monoclinic Sc6Sb2As3Te (C2/m) | DFT-r2SCAN | electrons per atom (filled shells, As 4s) 1.6 | band centre from the Fermi level (filled shells, As 4s) -11.30 eV | electrons per atom (filled shells, As 4p) 4.1 | band centre from the Fermi level (filled shells, As 4p) -3.20 eV | electrons per atom (filled shells, Te 5s) 1.7 | band centre from the Fermi level (filled shells, Te 5s) -12.39 eV
trigonal RbBaUI6 (P-31c) | r²SCAN+U | sizes of spin moments (with spin-orbit coupling, U) 2.76 μB | net spin moment (with spin-orbit coupling) 2.90 μB per formula unit
Cs3Na2NpCl9 (P-3m1) | r²SCAN+rVV10 | electron mass (in the ab plane) 7.4 m_e
Na4Pd(PO4)2 (C2/m) | DFT-r2SCAN | mean Bader basin volume (Na) 8.5 Å³ | mean Bader basin volume (Pd) 20.5 Å³ | mean Bader basin volume (P) 2.9 Å³ | mean Bader basin volume (O) 16.6 Å³